Computed values

An In atom (bonded to 5 O at 2.06 to 2.25 Å) in low-density amorphous InGaZnO4 (5.24 g/cm³) (defect-free, quenched sample 7) was studied in r2SCAN (remark: such values missed their lab check, which had only other elements; a learned potential made the glass), where its quadrupole coupling C_Q of ¹¹⁵In equals 184 MHz and its field-gradient asymmetry η equals 0.77.